Within rev-vdW-DF2, the reaction MoO(acac)2* → Mo(acac)2* + O* on Mo(111) (acac: acetylacetonate) is found to have a Mo-O bond length in the transition state (breaking bond) of 2.71 angstrom, a magnitude of the TS imaginary frequency with the slab atoms held fixed of 167 1/cm, a net QTAIM charge on the adsorbate in the transition state of -3.11 e and an E_ZPE(TS) − E_ZPE(IS) of -0.04 eV.